Computed values

1. SnSi2Ge3 (#6), Ga(Si) (site 4 of 4), 12.5% Ga-doped: HSE06 hybrid DFT calculated largest eigenvalue gap in the neighborhood of the Fermi level 0.394 eV, calculated E_gap (HOMO-LUMO) 0.000 eV
2. NbNi8, (100) film, about 11 Å thick ({110} on the underlying cubic axes), with Cu for the outermost Ni: HSE06 hybrid DFT (remark: doubtful) WF 4.6 eV
3. NbSnS2Se2 (P-1): HSE12s DOS within ~0.4 eV of EF 0.312 states/eV per atom
4. Ti3MoCo2Si3 (#38): DFT-LDA (remark: doubtful: it includes the strain energy of another functional's geometry) ΔEf -0.8 eV atom⁻¹